Simulation summary

Ca2YIn3 (P4/mmm) by r2SCAN → B$_{0}$ 44 GPa
orthorhombic BiIn$_{6}$Mg$_{5}$ (Immm) by r2SCAN → D(E$_{F}$) 0.41 per eV per atom
orthorhombic yttrium oxycarbonate (Y$_{2}$O$_{2}$(CO$_{3}$)) (Cmcm) by r2SCAN → modulus of rigidity 57.2 GPa, Young's modulus 151 GPa, Poisson coefficient 0.32, density ρ 4.62 g/cc, hydrostatic bulk modulus 137 GPa, universal elastic anisotropy index 0.85
CaBi2 (I41/amd) by r²SCAN+rVV10 → average volume of calcium atoms by Bader partitioning 15.3 Å³, average volume of bismuth atoms by Bader partitioning 38.2 Å³
rhombohedral PtPdLi$_{2}$H$_{6}$ (R$\bar{3}$) by r2SCAN → ε$_{2}$^inter(0.5 eV) 5.6, ε$_{2}$^inter(0.75 eV) 4.1, ε$_{2}$^inter(1 eV) 41, ε$_{2}$^inter(1.25 eV) 20, ε$_{2}$^inter(1.5 eV) 11, ε$_{2}$^inter(2 eV) 10
C7H7CaNO6 (C2/c) by r²SCAN+rVV10 → formation energy from the elements -0.89 eV/atom
SrMg2Bi2 (C2/m) by r²SCAN+rVV10 → occupation n_6s per Bi atom 1.9, mean energy of the filled bismuth 6s states measured from the valence band edge -10.87 eV, occupation n_6p per Bi atom 4.8, mean energy of the filled bismuth 6p states measured from the valence band edge -2.30 eV
cubic Ni$_{2}$W$_{3}$N (P4$_{1}$32) by r2SCAN → atomic volume 12.1 Å³ per atom
cubic ordered Zn$_{2}$In$_{0.5}$Ga$_{0.5}$ (F$\bar{4}$3m) by r2SCAN → average volume of zinc atoms by Bader partitioning 15.4 Å³, average volume of indium atoms by Bader partitioning 21.3 Å³, average volume of gallium atoms by Bader partitioning 19.5 Å³
hexagonal Au$_{3}$Cu$_{2}$Ba (P6/mmm) by r2SCAN → unscreened Drude ħω_p 4.99 eV, smallest eigenvalue of the unscreened plasma frequency tensor 4.24 eV, localized surface plasmon resonance quality factor −ε$_{1}$/ε$_{2}$ at 633 nm 0.95, α$_{s}$ (opaque sample) 32 %, daylight transmission at 10 nm thickness 45 %, bandwidth of hyperbolic dispersion 0.00 eV
orthorhombic Pt$_{3}$IrHf$_{4}$ (Pmm2) by r2SCAN → plasma frequency 3.72 eV, Fermi velocity v$_{F}$ (rms) 4.00 ×10⁵ m/s, product of electrical resistivity ρ and carrier mean free path λ 15.7 ×10⁻¹⁶ Ω m², min. plasma freq. 3.33 eV, largest intraband plasma frequency 3.92 eV, ρλ product along the best axis 14.4 ×10⁻¹⁶ Ω m²
KPu2I6 (P-31m) by r²SCAN+U → depth of the opposite-spin VBM below the overall VBM 2.59 eV, fully spin-polarised energy range at the bottom of the conduction band 1.90 eV